First-principles data

loss of one H atom from adsorbed CH3OH to the Ru(0001) surface, leaving CH2OH* and H*, at a CO precoverage of 5.9 per nm², 1.02 nm² surface supercell / RPBE//rev-vdW-DF2 / activation energy from the adsorbed reactant: 1.02 eV / E_a of the reverse step, with the products adsorbed apart as the reference: 0.69 eV / ΔE_TS relative to the clean surface (gas-phase reference for both): 0.20 eV